Calculated properties

At the r2SCAN level, trigonal BaLa2Se3 [P-3m1] shows a volume of 31 Å³/atom.